Simulation summary

We ran BEEF-vdW on rev-vdW-DF2 geometries on an ordered monolayer of the amine C18H39N (R-NH2 → RNH2*, R = octadecyl) on pristine Ni(111) (4.81 molecules per nm², 1 per cell) (remark: not checked against measurements; uncertain by about 0.2 μB) and found that its coating-induced spin moment change of the ferromagnetic slab is -0.2 μB per molecule.

When an ordered monolayer of the carboxylic acid C12H25NO2 (R-COOH → RCOO* + ½ H2, R = 11-aminoundecyl) on pristine Co(0001) (4.76 molecules per nm², 1 per cell) is calculated with optB88-vdW on rev-vdW-DF2 geometries (remark: not checked against measurements; uncertain by about 0.2 μB), the coating-induced spin moment change of the ferromagnetic slab is -0.1 μB per molecule.